{"compound": "HBr adsorbed on the clean Cu(111) surface", "system": "coverage 1.14 per nm², reacted: split into Br (on Cu) and H (on Cu), 1 Br-H bond opened", "method": "rev-vdW-DF2", "remark": "the same calculation in r2SCAN+rVV10 missed its lab check; other products may be lower", "reactive adsorption energy from the gas (negative if exothermic) [eV]": -1.61}
{"compound": "one N atom replacing one O atom in amorphous Ga-Zn oxide (Ga:Zn atomic ratio 1:5)", "system": "at an O site with original bond lengths of 1.82 and 1.84 Å (Ga–O) and 1.98 Å (Zn–O), EF at the CBM, relative to ½N2 and ½O2", "method": "HSE06", "remark": "a learned potential made the glass; not checked against measurements, and a related check on crystals missed; a single hole may be bound too weakly; one site in one model", "formation energy (charge 0) [eV]": 4.74}
{"compound": "O interstitial in amorphous In-Ga-Zn-O (In:Ga:Zn = 3:2:1)", "system": "at a site where it rests at charge 0 as a peroxide ion, with O bonded to In at 2.11 Å, In at 2.34 Å, In at 2.56 Å, and O bonded to In at 2.17 Å, In at 2.26 Å, In at 2.31 Å", "method": "HSE06 (relaxed in HSE06)", "remark": "a learned potential made the glass; not checked against measurements, and a related check on crystals missed; the RPA puts such levels lower in energy; one site in one model; includes a lasting rearrangement of the glass", "transition level below conduction band (0/-2) [eV]": 1.02}
{"compound": "gas-phase DEA channel Rh(O2CH)3 + e⁻ → Rh(O2CH)2⁻ + O2CH", "method": "PBE0-D3(BJ)//ωB97X-D3(BJ)", "remark": "not checked against measurements", "thermochemical threshold energy at 0 K [eV]": 1.00}
{"compound": "amorphous ternary oxide containing indium and zinc in a mole ratio of 1 to 1", "system": "O atom (bonded to 1 In and 3 Zn; 3.35 Å from the defect) at interstitial H (charge +1; as a hydroxyl; nearest metals Zn at 2.3 Å, Zn at 2.5 Å, In at 2.7 Å, Zn at 2.7 Å and In at 2.9 Å)", "method": "r2SCAN", "remark": "such values missed their lab check; a learned potential made the glass; includes a lasting rearrangement of the glass", "quadrupole coupling C_Q of ¹⁷O [MHz]": -1.78, "field-gradient asymmetry η": 0.78}
{"compound": "Ru(0001) with a quarter monolayer of atomic oxygen adsorbed at hcp hollows in a (2×2) arrangement", "system": "N atom (bonded to H and 2 C) of intact adsorbed imidazole, coverage 0.99 × 10¹⁴ cm⁻²", "method": "r²SCAN ΔSCF on r²SCAN+rVV10 geometries", "remark": "its lab check passed, but had no case like this; the hole is probably overscreened in this small cell", "core-level N 1s binding energy (from the Fermi level, calibrated to one measured line) [eV]": 401.27}
{"compound": "amorphous ternary oxide containing indium and zinc in a mole ratio of 1 to 5", "system": "H atom (neighbours Zn at 1.71 Å (which has 3 O), Zn at 1.76 Å (3 O); nearest O at 2.90 and 2.98 Å) at an O vacancy holding one H (charge -1; as H on metal; the missing O was bonded to 4 Zn; nearest metals Zn at 1.8 Å, Zn at 1.9 Å, Zn at 2.4 Å, Zn at 2.6 Å and Zn at 3.2 Å)", "method": "HSE06 on r²SCAN geometries", "remark": "such values missed their lab check, which had only other elements; a learned potential made the glass; it may ionize in a larger cell; metals trap two of the electrons, and in HSE06 such forms are almost never as stable as charge +1", "quadrupole coupling C_Q of ²H [MHz]": 0.052, "field-gradient asymmetry η": 0.51}
{"compound": "polar Pca2₁ phase of Hf0.5Zr0.5O2 with 6.25 cat.% Ge", "system": "biaxially strained (-2%) (001) film, single Hf15Zr15Ge2O64 SQS, coherent polarization reversal by exchange of the polar and nonpolar spacer layers", "method": "HSE06 on r²SCAN+rVV10 geometries", "calculated band gap (at the transition state) [eV]": 5.67}
{"compound": "Ni_Si substitutional defect at the Σ5 (210)[001] symmetric tilt GB in NiSi2 (fluorite)", "system": "in place of an silicon atom 1.9 Å from the boundary plane, one antisite atom per 1.30 nm²", "method": "r2SCAN", "remark": "not checked against measurements", "segregation energy from a substitutional site in bulk NiSi2 (negative if bound) [eV]": 0.21}
{"compound": "N_O + H near the interface of amorphous HfO2 on amorphous In3GaZn2O8", "system": "at a depth of 6.4 Å in amorphous In3GaZn2O8 from interface 1", "method": "HSE06", "remark": "one site in one model; the passivant doesn't stay bonded at the defect", "net spin moment (charge state +3) [μB]": 1, "largest Hirshfeld spin of one atom, on N (charge state +3) [μB]": 0.58}
{"compound": "Si–C bond cleavage by HF in the low-k organosilicate cluster model Si(CH3)2(OH)-CH3 in aqueous solution", "system": "3 extra explicit H2O, [etchant] = 1 M, dissociative mechanism", "method": "PBE0-D3(BJ)/SMD//B3LYP-D4", "remark": "this method missed its lab check; the change with temperature is unreliable", "log10 of the Eyring rate per bond in s⁻¹ (80 °C, 1 mol/L of etchant)": -11.0}
{"compound": "amorphous In-Ga-Zn oxide (In:Ga:Zn = 1:3:6)", "system": "Zn atom (neighbours O at 1.88, 1.90, 1.96 and 2.11 Å; nearest metal Zn at 2.89 Å; 4.42 Å from the defect) at interstitial H (charge 0; as H on metal; nearest metals Zn at 1.7 Å, Zn at 1.7 Å, Zn at 2.8 Å, Zn at 3.0 Å and Zn at 3.1 Å)", "method": "HSE06 on r²SCAN geometries", "remark": "a learned potential made the glass; the structure isn't a minimum in HSE06; this form is never the stable one in HSE06", "net s spin on the atom (in its PAW sphere) [electrons]": -0.008, "net p spin on the atom (in its PAW sphere) [electrons]": 0.008, "net d spin on the atom (in its PAW sphere) [electrons]": 0.037}